{"formula": "Ti₆NbAl₅", "sg": "P2/m, no. 10", "case": "pressure: 12 GPa", "xc": "BLYP", "electronic DOS in a window of about ±0.4 eV centered on the Fermi energy [states/eV per atom]": 0.782}
{"formula": "LiZrIrSi", "sg": "F4̄3m, no. 216", "xc": "HSE", "cell volume per atom [Å^3/atom]": 14.6}
{"formula": "RbMgAuTe₂", "sg": "Cmme, no. 67", "xc": "DD-r²SCANH", "calculated E_gap [eV]": 3.32}
{"formula": "ScCsSe2", "sg": "R-3m", "xc": "HSE", "me* [mₑ]": 0.51}
{"formula": "CoPtNi₂", "sg": "P4/mmm, no. 123", "xc": "GGA-PBEsol", "orbital moment m_orb of the most strongly magnetic element [Bohr magnetons]": 0.077, "ν_VRH": 0.296, "speed of sound (longitudinal, polycrystalline) [km/s]": 5.404, "aggregate shear-wave velocity VS [km/s]": 2.908, "elastic-constant Debye temperature TD [K]": 425.9}
{"formula": "Y₃CoZn₂", "sg": "P4/mmm, no. 123", "case": "pressure: 3 GPa", "xc": "GGA-PBEsol", "calculated E_gap [eV]": 0.00}
{"formula": "ZrAgZn", "sg": "P6̄2m, no. 189", "case": "sheared by +1.2% between the [0001] and [11̄00] axes", "xc": "rev-vdW-DF2", "electronic DOS in a window of about ±0.2 eV centered on the Fermi energy [states/eV per atom]": 0.808}
{"formula": "ordered Ge₀.₅Sn₀.₅Te", "sg": "P4/mmm, no. 123", "xc": "GGA-PBEsol", "cell volume per atom [Å^3/atom]": 28.3}
{"formula": "Sr₃Ag₂Zn₂P₄", "sg": "P3̄m1, no. 164", "case": "(101̄0) biaxial strain, ε = +1.2%", "xc": "TM", "electronic DOS in a window of about ±0.4 eV centered on the Fermi energy [states/eV per atom]": 0.096}
{"formula": "ordered Mg₀.₆₂₅Hg₀.₃₇₅", "sg": "Cmmm, no. 65", "xc": "GGA-PBEsol", "electronic DOS in a window of about ±0.2 eV centered on the Fermi energy [states/eV per atom]": 0.331}
{"formula": "PbGe₉", "sg": "I4̄m2, no. 119", "xc": "MACE-MPA-0 (machine-learned potential)", "bulk modulus K [GPa]": 61}
{"formula": "CaYIr₂Ga", "sg": "Imm2, no. 44", "xc": "r²SCAN-L", "remark": "doubtful: it includes the strain energy of another functional's geometry", "ΔEf [eV atom⁻¹]": -0.79}
{"formula": "LiAg₃Cd₂Ge₂S₄Se₄", "sg": "C2, no. 5", "xc": "r²SCAN", "me* [mₑ]": 0.15}
{"formula": "Co₆AgCu", "sg": "C2/m, no. 12", "xc": "WC", "total magnetic moment per atom [μ_B/atom]": 1.26}
{"formula": "Ti3Si4C7", "sg": "R3m", "case": "at 3 GPa", "xc": "r²SCAN", "ΔV/V [%]": -1.475}
{"formula": "Hf₄Si₂CP", "sg": "P3̄m1, no. 164", "xc": "optB86b-vdW", "cell volume per atom [Å^3/atom]": 16.8}